Within PBEsol+U, wurtzite ZnO (biaxially strained by -2% in the (10-10) plane) is found to have a lowest optical phonon at the zone centre (negative if imaginary) of 95.34 cm⁻¹.
CuNi4Al5 (P4/mmm) was studied in DFT (LDA), where its density of states within about 0.2 eV of the Fermi level equals 0.364 states/eV per atom.
MgIn2Se4 (I422) was studied in DFT-r2SCAN, where its lowest optical phonon at the zone centre (negative if imaginary) equals -157.0 cm⁻¹.
tetragonal Ru3W (P4/mmm, tetragonal) was studied in r2SCAN+SOC, where its energy of formation equals 0.12 eV per atom.
NbCo2B2 (Fmmm) was studied in DFT-HSE06, where its density of states within about 0.4 eV of the Fermi level equals 0.336 states/eV per atom.
tetragonal CoWZrSi2 (I-4m2, tetragonal) (biaxially strained by +1.5% in the (110) plane) was studied in DFT-PBEsol, where its density of states within about 0.2 eV of the Fermi level equals 0.862 states/eV per atom, its spin polarisation near the Fermi level equals -31.02 %, its largest spin moment on one atom equals 0.941 μB, its energy relative to the unstrained cell equals 7.201 meV/atom and its mean in-plane stress, positive in tension equals 5.090 GPa.
Within DFT-r2SCAN, rhombohedral AlNb2C (R-3m, rhombohedral) (biaxially strained by -1.5% in the (0001) plane) is found to have a lattice constant a of 3.069 Å, a lattice constant c of 21.41 Å, a density of 6.413 g/cm³, a mean distance to the nearest neighbour of 2.354 Å, a shortest distance from Nb to its first shell of neighbours of 2.165 Å and a longest distance from Nb to its first shell of neighbours of 2.165 Å. In the lab, unstrained AlNb2C (P63/mmc) shows a density of 6.34 g/cm³ (polycrystal).
Within DFT-PBEsol, δ-Ni2Al3 (P-3m1) is found to have a density of states within about 0.2 eV of the Fermi level of 0.263 states/eV per atom.
Within MACE-MPA-0 (machine-learned potential), trigonal Zn6S3Se2Te (P3m1, trigonal) is found to have a bulk modulus of 57 GPa.
Within DFT-HSE06, tetragonal Ti2WTa2 (I4mm, tetragonal) (remark: doubtful: it includes the strain energy of another functional's geometry) is found to have an energy of formation of 0.12 eV per atom.
cubic AuPdCa2 (Fm-3m, cubic) (biaxially strained by +1% in the (110) plane) was studied in MS2, where its density of states within about 0.2 eV of the Fermi level equals 0.442 states/eV per atom, its mean Fermi velocity equals 7.179 10⁵ m/s, its energy relative to the unstrained cell equals 1.294 meV/atom and its mean in-plane stress, positive in tension equals 0.887 GPa.
Within r2SCAN+rVV10, orthorhombic MoCu3N4 (Pmn21, orthorhombic) is found to have a calculated band gap of 0.00 eV.
rhombohedral CuNiSrSi (R3m, rhombohedral) was studied in SCAN, where its volume equals 18.7 Å³ per atom.
Within LAK, monoclinic FeBiO3 (Pm, monoclinic) (remark: not the ground state; doubtful: it includes the strain energy of another functional's geometry) is found to have an energy of formation of -1.58 eV per atom.
orthorhombic PdZnTi4 (Cmmm, orthorhombic) was studied in DFT-HSE06 (remark: doubtful: the average over energy may be far from the value at the Fermi level itself, and can even change the other way), where its density of states within about 0.2 eV of the Fermi level equals 0.360 states/eV per atom.
monoclinic CrLi2OCl5 (Cm, monoclinic) was studied in DFT-PBEsol (remark: doubtful), where its hole mass (harmonic mean over directions) equals 8.627 m_e.